W3Ni4Pd4 [C2/m], (001) surface, no spin by DFT (r2SCAN) → vacuum work function 4.40 eV
cubic Pd3Pb [Pm-3m] by DFT-PBEsol → calculated density 13.29 g/cm3, energy relative to competing phases -70 meV/atom, D(E_F) 0.20 per eV per atom; vs observed: density 13.32 g/cm³ (synthetic)